Simulation summary

interstitial H in amorphous In-Hf oxide (In:Hf = 5:1)
functional: DD-PBE0 + transition-state theory with r2SCAN prefactors
remark: a learned potential made the glass; the activation energy is too high, to judge by measurements on In-Ga-Zn oxides
σ(Ea) of the defect diffusivity across samples, q = +1, T = 100–400 °C: 0.22 eV